Calculated properties

vdW-DF3-opt2 predicts that a (100)-oriented surface of AlCsH₂ (Cmcm, orthorhombic) (14.8 Å slab) (remark: doubtful: it includes the strain energy of another functional's geometry) has a specific surface energy of 0.41 J/m².